Simulation summary

r2SCAN predicts that the (013) surface of RhIr2 (Immm) has a surface formation energy of 2.47 J/m². r2SCAN gives Mg2ZnSe2S(310) surface (Cmc21, orthorhombic) a surface formation energy of 0.50 J/m².